With GGA-PBE, we obtain for Ta2Mo3Co3 in No. 38 a cell parameter a of 4.379 Å, a b-axis length of 5.210 Å, a unit cell dimension c of 10.17 Å, a volumetric mass density of 11.83 g cm⁻³, an avg. NN distance rNN of 2.580 Å and a shortest Ta–neighbor distance in the first coordination shell of 2.574 Å.

With GGA-PBE, we obtain for RuCoNiSi6 in No. 44 ((001) plane strained biaxially by -0.5%) a cell parameter a of 3.793 Å, a b-axis length of 5.567 Å, a unit cell dimension c of 11.64 Å, a volumetric mass density of 5.230 g cm⁻³, an avg. NN distance rNN of 2.335 Å and a shortest Si–neighbor distance in the first coordination shell of 2.317 Å.

With GGA-PBE, we obtain for SiSbAsO7 in No. 173 (pressurized to 5 GPa) a cell parameter a of 4.889 Å, a unit cell dimension c of 12.91 Å, a volumetric mass density of 4.184 g cm⁻³, an avg. NN distance rNN of 1.753 Å, a shortest Si–neighbor distance in the first coordination shell of 1.770 Å and a maximum distance from Si to its first-shell neighbors of 1.804 Å.

With GGA-PBE, we obtain for BaSrGa8 in No. 12 (+2% uniaxial deformation along [100]) a cell parameter a of 11.98 Å, a b-axis length of 4.579 Å, a unit cell dimension c of 9.050 Å, a volumetric mass density of 5.688 g cm⁻³, an avg. NN distance rNN of 2.810 Å and a shortest Ba–neighbor distance in the first coordination shell of 3.498 Å.

Calculations on Ti2MoN3 in No. 139 (pressurized to 12 GPa) with GGA-PBEsol yield a cell parameter a of 2.961 Å, a unit cell dimension c of 12.56 Å, a volumetric mass density of 7.049 g cm⁻³, an avg. NN distance rNN of 2.073 Å, a shortest N–neighbor distance in the first coordination shell of 2.067 Å and a maximum distance from N to its first-shell neighbors of 2.135 Å.

With GGA-PBE, we obtain for VNb5N6 in No. 187 ((11-20) plane strained biaxially by -2%) a cell parameter a of 2.923 Å, a unit cell dimension c of 16.14 Å, a volumetric mass density of 8.201 g cm⁻³, an avg. NN distance rNN of 2.145 Å, a shortest V–neighbor distance in the first coordination shell of 2.080 Å and a maximum distance from V to its first-shell neighbors of 2.119 Å.

Calculations on V11MnB6C2 in No. 10 with GGA-PBE yield a cell parameter a of 5.636 Å, a b-axis length of 3.013 Å, a unit cell dimension c of 11.27 Å and a conventional unit cell angle β of 90.00 deg.

With r²SCAN, we obtain for BaSrZr2O6 in No. 44 a cell parameter a of 5.893 Å, a b-axis length of 8.291 Å, a unit cell dimension c of 5.906 Å, a volumetric mass density of 5.794 g cm⁻³, an avg. NN distance rNN of 2.205 Å and a shortest Sr–neighbor distance in the first coordination shell of 2.592 Å.

With r²SCAN, we obtain for WAl in No. 67 a cell parameter a of 3.211 Å, a b-axis length of 4.419 Å, a unit cell dimension c of 8.819 Å, a volumetric mass density of 11.19 g cm⁻³ and an avg. NN distance rNN of 2.673 Å.

Calculations on HfZrSe4 in No. 119 ((001) plane strained biaxially by +1.5%) with GGA-PBEsol yield a cell parameter a of 5.348 Å, a unit cell dimension c of 10.83 Å, a volumetric mass density of 6.279 g cm⁻³, an avg. NN distance rNN of 2.632 Å, a shortest Hf–neighbor distance in the first coordination shell of 2.617 Å and a maximum distance from Hf to its first-shell neighbors of 2.675 Å.

With r2SCAN+D3(BJ), we obtain for CuSn3O4 in No. 99 ((001) plane strained biaxially by +1.6%) a cell parameter a of 3.864 Å, a unit cell dimension c of 8.881 Å, a volumetric mass density of 6.058 g cm⁻³, an avg. NN distance rNN of 2.132 Å, a shortest Sn–neighbor distance in the first coordination shell of 2.222 Å and a maximum distance from Sn to its first-shell neighbors of 2.248 Å.

Calculations on HfZr2TiSe8 in No. 160 (pressurized to 4 GPa) with GGA-PBEsol yield a cell parameter a of 4.857 Å, a unit cell dimension c of 34.77 Å, a volumetric mass density of 7.299 g cm⁻³, an avg. NN distance rNN of 2.610 Å, a shortest Se–neighbor distance in the first coordination shell of 2.497 Å and a maximum distance from Se to its first-shell neighbors of 2.875 Å.

With GGA-PBEsol, we obtain for PbHgSSe in No. 25 (pressurized to 1.5 GPa) a cell parameter a of 4.116 Å, a b-axis length of 5.636 Å, a unit cell dimension c of 4.115 Å, a volumetric mass density of 9.025 g cm⁻³, an avg. NN distance rNN of 2.819 Å and a shortest Pb–neighbor distance in the first coordination shell of 2.818 Å.

Calculations on NbWMo2S8 in No. 25 with rev-vdW-DF2 yield a cell parameter a of 3.211 Å, a b-axis length of 12.17 Å, a unit cell dimension c of 5.564 Å, a volumetric mass density of 5.537 g cm⁻³, an avg. NN distance rNN of 2.419 Å and a shortest Nb–neighbor distance in the first coordination shell of 2.443 Å.

With GGA-PBEsol, we obtain for FeNi7 in No. 65 a cell parameter a of 4.914 Å, a b-axis length of 6.938 Å, a unit cell dimension c of 4.915 Å, a volumetric mass density of 9.249 g cm⁻³, an avg. NN distance rNN of 2.453 Å and a shortest Fe–neighbor distance in the first coordination shell of 2.457 Å.

With GGA-PBEsol, we obtain for NbGeSb in No. 129 (+3% uniaxial deformation along [110]) a cell parameter a of 3.751 Å, a unit cell dimension c of 8.133 Å, a volumetric mass density of 8.344 g cm⁻³, an avg. NN distance rNN of 2.733 Å, a shortest Ge–neighbor distance in the first coordination shell of 2.610 Å and a maximum distance from Ge to its first-shell neighbors of 2.741 Å.

Calculations on Ca4ScV2O9 in No. 42 with PBE+U yield a cell parameter a of 5.298 Å, a b-axis length of 28.32 Å and a unit cell dimension c of 5.458 Å.

With GGA-PBEsol, we obtain for SnGeSeS3 in No. 1 (-1.5% uniaxial deformation along [001]) a cell parameter a of 5.736 Å, a b-axis length of 5.844 Å, a unit cell dimension c of 6.127 Å, a volumetric mass density of 3.866 g cm⁻³, an avg. NN distance rNN of 2.285 Å and a shortest Sn–neighbor distance in the first coordination shell of 2.421 Å.

With GGA-PBE, we obtain for Mn4AuZn3 in No. 123 a cell parameter a of 3.090 Å, a unit cell dimension c of 12.17 Å, a volumetric mass density of 8.759 g cm⁻³, an avg. NN distance rNN of 2.646 Å, a shortest Mn–neighbor distance in the first coordination shell of 2.618 Å and a maximum distance from Mn to its first-shell neighbors of 3.361 Å.

Calculations on PbSnO2 in No. 36 (pressurized to 4.5 GPa) with rVV10 yield a cell parameter a of 4.789 Å, a b-axis length of 5.048 Å, a unit cell dimension c of 11.32 Å, a volumetric mass density of 8.686 g cm⁻³, an avg. NN distance rNN of 2.187 Å and a shortest O–neighbor distance in the first coordination shell of 2.114 Å.

With GGA-PBEsol, we obtain for PtNiSi2 in No. 4 ((001) plane strained biaxially by +2%) a cell parameter a of 5.912 Å, a b-axis length of 5.497 Å, a unit cell dimension c of 6.683 Å, a volumetric mass density of 9.479 g cm⁻³, an avg. NN distance rNN of 2.348 Å and a shortest Pt–neighbor distance in the first coordination shell of 2.402 Å.

Calculations on Pt3IrAl4 in No. 146 (-2% uniaxial deformation along [0001]) with GGA-PBEsol yield a cell parameter a of 6.933 Å, a unit cell dimension c of 8.209 Å, a volumetric mass density of 12.91 g cm⁻³, an avg. NN distance rNN of 2.550 Å, a shortest Pt–neighbor distance in the first coordination shell of 2.554 Å and a maximum distance from Pt to its first-shell neighbors of 3.030 Å.

With LDA, we obtain for WMoSi4 in No. 12 a cell parameter a of 8.406 Å, a b-axis length of 3.182 Å, a unit cell dimension c of 6.363 Å, a volumetric mass density of 8.267 g cm⁻³, an avg. NN distance rNN of 2.577 Å and a conventional unit cell angle β of 112.2 deg.

Calculations on SrHfCu10 in P6/mmm with GGA-PBEsol yield a cell parameter a of 4.933 Å, a unit cell dimension c of 8.056 Å, a volumetric mass density of 8.819 g cm⁻³, an avg. NN distance rNN of 2.514 Å, a shortest Hf–neighbor distance in the first coordination shell of 2.848 Å and a maximum distance from Hf to its first-shell neighbors of 3.159 Å.